Within LDA, MnRb2Br2Cl2 (I4/mmm) (periodic 1/1 multilayer) (remark: not the ground state) is found to have a C11 of 57.25 GPa, a C12 of 19.23 GPa, a C13 of 15.38 GPa, a C33 of 53.23 GPa, a C44 of 2.21 GPa and a highest Gamma-point phonon wavenumber of the calculated cell of 249.8 cm⁻¹.

Within SevenNet-l3i5 (machine-learned potential), Zn2FeMnZr4 (P4/mmm) (periodic 1/1 multilayer) is found to have a C11 of 181.5 GPa, a C12 of 121.5 GPa, a C13 of 118.1 GPa, a C33 of 173.6 GPa and a C44 of -10.80 GPa.